Simulation summary

1. amorphous HfO2 with 6.7 OH per nm², reaction O-H* + HfCp(NMe2)3 → O-Hf(C5H5)(NMe2)2* + HNMe2 (HfCp(NMe2)3 = (cyclopentadienyl)tris(dimethylamido)hafnium) at a full inhibitor layer of butanethiol (bound by BuSH + OH* → C4H9S* + H2O; 3.3 per nm²), 1.19 nm² cell, gas at 10 Pa: transition-state theory on optB88-vdW//r2SCAN+rVV10 (remark: not checked against measurements; one patch of a glass that a learned potential made; with estimated vibrations) common logarithm of the forward reaction rate coefficient (per second, from the adsorbed state) at 250 °C -2.1
2. methylated amorphous SiO₂ with 2.8 Si-CH₃/nm² and 1.4 OH/nm² (model of SiOCH), reaction Ru(acac)2(CO)2 → Ru(acac)2(CO)* + CO (Ru(acac)2(CO)2 = bis(acetylacetonato)dicarbonylruthenium), in-plane cell area 1.45 nm², pressure of the gas 10 Pa: transition-state theory on HSE06-D3(BJ)//r2SCAN+rVV10 (remark: r2SCAN+rVV10 missed its lab check on sticking probabilities; one patch of a glass that a learned potential made; the slab may have a lower form; with estimated vibrations) common logarithm of the forward reaction rate coefficient (per second, from the adsorbed state) at 250 °C -3.3
3. a-Si₃N₄ with 4.3 NH₂/nm² and 4.3 NH/nm², reaction N-H* + HfCp(NMe2)3 → N-Hf(C5H5)(NMe2)2* + HNMe2 (HfCp(NMe2)3 = (cyclopentadienyl)tris(dimethylamido)hafnium) at a full inhibitor layer of butyltrihydroxysilane (bound by Si(nBu)(OH)3 + NH2* → SiC4H11O3* + NH3; 3.4 per nm²), less one molecule per cell,, in-plane cell area 1.16 nm², pressure of the gas 10 Pa: transition-state theory on HSE06-D3(BJ)//r2SCAN+rVV10 (remark: not checked against measurements; an unconfirmed saddle; its edge-sharing tetrahedra may be unusually reactive; one patch of a glass that a learned potential made; the reference layer relaxed to a lower form; the slab has a lower form; with estimated vibrations) common logarithm of the forward reaction rate coefficient (per second, from the adsorbed state) at 250 °C -10.3
4. a-Al₂O₃ (7.2 OH/nm²), reaction O-H* + AlMe2(OiPr) → O-AlMe(OiPr)* + CH4 (AlMe2(OiPr) = isopropoxodimethylaluminium) at a full inhibitor layer of (dimethylamino)trimethylsilane (bound by SiMe3(NMe2) + H* → SiC3H9* + C2H7N; 2.7 per nm²), in-plane cell area 1.11 nm², pressure of the gas 10 Pa: transition-state theory on optB88-vdW//r2SCAN+rVV10 (remark: not checked against measurements; one patch of a glass that a learned potential made; the slab has a lower form; with estimated vibrations) common logarithm of the forward reaction rate coefficient (per second, from the adsorbed state) at 250 °C 1.5
5. clean Mo(110), reaction Mo(NMe2)4 → Mo(NMe2)3* + NMe2* (Mo(NMe2)4 = tetrakis(dimethylamido)molybdenum) at a full inhibitor layer of acetylacetone (enol) (bound by Hacac → C5H7O2* + ½ H2; 3.3 per nm²), in-plane cell area 1.54 nm², pressure of the gas 10 Pa: transition-state theory on optB88-vdW//r2SCAN+rVV10 (remark: not checked against measurements; from a constrained structure, not a true saddle; the inhibitors move aside, over an unknown barrier; with estimated vibrations) common logarithm of the forward reaction rate coefficient (per second, from the adsorbed state) at 250 °C -39.2
6. a-InGaZnO₄ (6.9 OH/nm²), reaction HfCl4 → HfCl4* (between the inhibitors) at a full inhibitor layer of (dimethylamino)trimethylsilane (bound by SiMe3(NMe2) + H* → SiC3H9* + C2H7N; 3.4 per nm²), less one molecule per cell,, in-plane cell area 1.16 nm², pressure of the gas 10 Pa: transition-state theory on rev-vdW-DF2//r2SCAN+rVV10 (remark: not checked against measurements; from a constrained structure, not a true saddle; one patch of a glass that a learned potential made; the slab has a lower form; the top may be a constrained point on the way into the layer; with estimated vibrations) common logarithm of the forward reaction rate coefficient (per second, from the adsorbed state) at 250 °C 7.9
7. amorphous MoO3 with 4.1 OH per nm² (a model of molybdenum's native oxide), carrying the product of Mo(CO)6 → Mo(CO)5* + CO, reaction Mo(CO)5* + H2 → Mo(CO)4(H2)* + CO, 1.46 nm² cell, gas at 10 Pa: transition-state theory on HSE06-D3(BJ)//r2SCAN+rVV10 (remark: not checked against measurements; from a constrained structure, not a true saddle; one patch of a glass that a learned potential made; the precursor's own reaction is doubtful; with estimated vibrations) common logarithm of the forward reaction rate coefficient (per second, from the adsorbed state) at 250 °C -1.4
8. bare W(110), reaction Mo(CO)6 → Mo(CO)6* (between the inhibitors) at a full inhibitor layer of isopropanol (bound by iPrOH → C3H7O* + ½ H2; 4.0 per nm²), less one molecule per cell,, 1.48 nm² cell, gas at 10 Pa: transition-state theory on rev-vdW-DF2//r2SCAN+rVV10 (remark: not checked against measurements; from a constrained structure, not a true saddle; the inhibitors move aside, over an unknown barrier; the top may be a constrained point on the way into the layer; with estimated vibrations) common logarithm of the forward reaction rate coefficient (per second, from the adsorbed state) at 250 °C 4.6